Calculated properties

HSE06 gives the (100) surface of MgCdZn3Te5 in Imm2 (8.8 Å film) a computed E_g of 2.6 eV.
PBEsol+DMFT gives the (001) Ca2MnN3 surface in P-1, #2 (17.3 Å thick layer) a computed E_g of 0.0 eV.
GGA-PBEsol gives MoPd7Rh in Fmm2, #42 a computed E_g of 0.0 eV.
optB88-vdW predicts that the (110) CaY4Rh5 surface in P4/mmm, #123 (9.6 Å thick layer) has a computed E_g of 0.0 eV.
HISS gives a slab cut parallel to the (100) plane of K2NaScF6 (around 12 angstroms thick, outermost fluorine swapped out for hydrogen) a computed E_g of 4.7 eV.
HISS predicts that the (100) Ta8Pd surface in I4/mmm, #139 (4.8 Å thick layer) has a computed E_g of 0.0 eV.
HSE06 predicts that the (111) surface of La6NiSn2 in Fm-3m (11.7 Å film) has a computed E_g of 0.0 eV.
HSE06 gives the (100) surface of MoMn2B4 in Immm (7.5 Å film) a computed E_g of 0.0 eV.
HSE06 gives the (11-20) YInSnBr6 surface in P312, #149 (3.7 Å thick layer) a computed E_g of 3.2 eV.
GGA-PBEsol predicts that ZrPt4S5Se5 in Cm has a computed E_g of 0.3 eV.
rVV10 predicts that an isolated sheet of Sr2ZnO2I2 in I4/mmm, #139 (1-layer slab) has a computed E_g of 1.5 eV.
r2SCAN+rVV10 predicts that SrNi2F6 in P-31m, #162 has a computed E_g of 3.4 eV.
HSE06 gives Pd8Cu2In in C2/m, #12 a computed E_g of 0.0 eV.
As measured, Cu2HgGeS4 (Pmn21) has a band gap of 1.6 eV (high-temperature orthorhombic). r²SCAN gives wurtzite-stannite Cu2HgGeS4 in Pmn21 a computed E_g of 0.4 eV.
r2SCAN+D3(BJ) predicts that the (010) surface of ScAgF4 in P21/c (12.9 Å film) has a computed E_g of 2.8 eV.
HSE06 gives the (100) surface of Zn5S3Se2 in Imm2 (7.7 Å film) a computed E_g of 3.4 eV.
r²SCAN predicts that the (010) Ba2Ir2BGe2 surface in C2/m, #12 (8.6 Å thick layer) has a computed E_g of 0.0 eV.
r²SCAN gives Ti4VPd3 in P4/mmm a computed E_g of 0.0 eV.
HSE06 predicts that Na3NbSe4 in I-43m, #217 has a computed E_g of 2.1 eV.
r2SCAN+D3(BJ)-ATM gives ZrBrCl in P21/m a computed E_g of 0.4 eV.
HSE06 gives a slab cut parallel to the (11-20) plane of NiAuSnSb (thickness ≈ 10 Å, indices referred to the ordered cell) a computed E_g of 0.0 eV.
HSE06 predicts that a (100) film of CaPdNiP2 (about 8 Å thick, with Ba for the outermost Ca) has a computed E_g of 0.0 eV.
GGA-PBEsol gives MnCo10Ni in Pmm2, #25 (remark: doubtful) a computed E_g of 0.0 eV.
r2SCAN+rVV10 predicts that RaMgSbH in P3m1, #156 has a computed E_g of 2.1 eV.